Simulation summary

At the PBEsol ΔSCF on r2SCAN+rVV10 geometries level, a surface Al atom (bonded to 3 O, and to N of the adsorbate; 0.6 Å above the adsorbate-free surface's top heavy atom; one of 2 alike) beside reacted SiMe2(NMe2)2 (split into C4H12NSi (on Al and O) and C2H6N (on Al)) on bare, unpassivated (0001) surface of the α polymorph of Al2O3 (θ = 0.73 nm⁻²) (remark: its lab check passed, but had no case like this; other products may be lower) shows an Al 2p3/2 CLS relative to the substrate component of -0.67 eV.